Calculated properties

Calculations on BaPdGe3 (space group I4mm) with r²SCAN yield an average volume per atom of 22 A^3/atom.
Calculations on B2 NiMn (space group Pm-3m) with r2SCAN+SOC yield a density of states N(E) averaged over approximately E_F ± 0.2 eV of 0.536 states/eV per atom, a largest single-site spin moment (m_max) of 3.855 μB and a largest absolute orbital contribution to an atom's magnetic moment of 0.047 μB.
With DFT-LDA, we obtain for NbMoSeTe3 (space group P3m1) a density of states N(E) averaged over approximately E_F ± 0.2 eV of 0.597 states/eV per atom.
Calculations on AgCd2InS4 (space group I-42m) (-1.5% biaxial strain in the (001) plane) with r²SCAN yield a perpendicular strain ε_⊥ along the (001) normal of 2.252 %.
With HSE06+D3, we obtain for CH4 (space group I-43m) (remark: doubtful: the pseudopotential, basis or grid may have caused an error) a crystal density of 0.567 g/cm3.
Calculations on W2VSi2Ge (space group Cmmm) with PBEsol+DMFT yield a largest lasting magnetic moment of any d shell in the paramagnetic regime of 0.246 μB, a largest instantaneous d-shell moment m_inst of 1.855 μB and a quasiparticle mass renormalisation of 1.107.
With HSE, we obtain for Ti5Ir (space group P4/mmm) (remark: doubtful: it includes the strain energy of another functional's geometry) a formation energy from the elements of -0.4 eV per atom.
Calculations on NaAu (space group Fm-3m) with optPBE-vdW yield an average volume per atom of 27 A^3/atom.